Q: What does r2SCAN give for MnFe6Ge6 in P6/mmm (+1% uniaxial strain along [11-20])?
A: The DOS within ~0.4 eV of E$_{F}$ is 0.452 states/eV per atom, the electron spin polarization in an energy window around E$_{F}$ is -21.50 %, the largest local spin magnetic moment μ$_{spin}$ is 3.949 Bohr magnetons, the strain energy per atom is 0.881 meV/atom and the applied uniaxial stress (σ > 0 for tension) is 2.171 GPa.

Task: estimate the PBEsol result for TaTiNbMo3 in P2/m.
Answer: DOS within ~0.4 eV of E$_{F}$ 0.952 states/eV per atom

Task: estimate the HSE06 result for FeB-type hafnium monosilicide.
Answer: DOS within ~0.4 eV of E$_{F}$ 0.203 states/eV per atom

Task: estimate the HSE06 result for Ti$_{3}$C$_{2}$Si MAX phase (+2.25% shear, axes [11$\bar{2}$0] and [0001]).
Answer: DOS within ~0.4 eV of E$_{F}$ 0.254 states/eV per atom

Task: estimate the mTASK result for orthorhombic Ag$_{2}$CuAsS$_{4}$ in Aem2.
Answer: DOS within ~0.4 eV of E$_{F}$ 0.497 states/eV per atom

Q: What does HSE06 give for monoclinic MnFe$_{3}$B$_{4}$ in C2/m?
A: The DOS within ~0.4 eV of E$_{F}$ is 0.238 states/eV per atom, the electron spin polarization in an energy window around E$_{F}$ is -17.68 % and the largest local spin magnetic moment μ$_{spin}$ is 2.958 Bohr magnetons.

Task: estimate the HSE06 result for cubic AuZnAs in P$\bar{4}$3m (remark: doubtful).
Answer: DOS within ~0.4 eV of E$_{F}$ 0.298 states/eV per atom

Task: estimate the r2SCAN result for orthorhombic Hf$_{3}$Co$_{6}$B$_{3}$Si$_{2}$Ge in Fmm2 ((001) in-plane biaxial strain of -1.5%).
Answer: DOS within ~0.4 eV of E$_{F}$ 0.435 states/eV per atom, strain energy per atom 6.873 meV/atom and mean in-plane stress σ$_{∥}$ (positive = tensile) -6.429 GPa

Task: estimate the PBEsol result for monoclinic Re$_{3}$Fe$_{2}$Co$_{3}$ in Pm.
Answer: DOS within ~0.4 eV of E$_{F}$ 1.032 states/eV per atom and largest local spin magnetic moment μ$_{spin}$ 2.383 Bohr magnetons

Task: estimate the r2SCAN result for monoclinic La$_{8}$Pt$_{2}$Se$_{2}$TeS$_{3}$ in C2/m ((100) in-plane biaxial strain of -0.75%).
Answer: DOS within ~0.4 eV of E$_{F}$ 0.643 states/eV per atom, strain energy per atom 1.590 meV/atom and mean in-plane stress σ$_{∥}$ (positive = tensile) -1.291 GPa

Task: estimate the MS2 result for orthorhombic VCoGe in Pnma ((100) in-plane biaxial strain of +2%).
Answer: DOS within ~0.4 eV of E$_{F}$ 0.811 states/eV per atom

Task: estimate the r2SCAN result for cubic MnTl$_{12}$ in Im$\bar{3}$.
Answer: DOS within ~0.4 eV of E$_{F}$ 0.517 states/eV per atom, electron spin polarization in an energy window around E$_{F}$ -9.41 % and largest local spin magnetic moment μ$_{spin}$ 4.362 Bohr magnetons

Q: What does r2SCAN+rVV10 give for Cu3GeTe2 in P63/mmc (on the lattice of Ni3GeTe2)?
A: The DOS within ~0.4 eV of E$_{F}$ is 0.363 states/eV per atom.

Q: What does r2SCAN give for trigonal La$_{6}$ZrNbBi$_{10}$ in P$\bar{3}$1m?
A: The DOS within ~0.4 eV of E$_{F}$ is 0.442 states/eV per atom.

Task: estimate the LDA result for orthorhombic TiPdGe in Pnma ((100) biaxial strain, ε$_{∥}$ = -1.5%, ε$_{⊥}$ = 0).
Answer: DOS within ~0.4 eV of E$_{F}$ 0.415 states/eV per atom, strain energy per atom 10.09 meV/atom and mean in-plane stress σ$_{∥}$ (positive = tensile) -7.160 GPa

Task: estimate the LDA result for monoclinic HfZr$_{2}$NbTe$_{8}$ in P2/m.
Answer: DOS within ~0.4 eV of E$_{F}$ 0.476 states/eV per atom